Computed values

Within r²SCAN, an aluminum-on-carbon substitution in 4H-silicon carbide (P6₃mc) (4H, hexagonal C site, q=+4, 1 unpaired e⁻, Al displaced into a vacancy–interstitial pair-like geometry) (remark: rough, as its electronic state depends on the k-points) is found to have a length of each of the 3 shortest Al–C contacts, counting neighbors of Al and of its unrelaxed position of 2.00 Å, an Al–C stretching force constant for the 3 nearest C atoms among the neighbors of Al and of its initial site of 7.5 eV/Å², a length of each of the 2 shortest Al–Si contacts, counting neighbors of Al and of its unrelaxed position of 2.30 Å, an Al–Si stretching force constant for the 2 nearest Si atoms among the neighbors of Al and of its initial site of 9.9 eV/Å², a 3rd shortest Al–Si distance, counting neighbors of Al and of its unrelaxed position of 2.36 Å and an Al–Si bond-stretching force constant (3rd closest Si atom among the neighbours of Al and of its original site) of 8.1 eV/Å².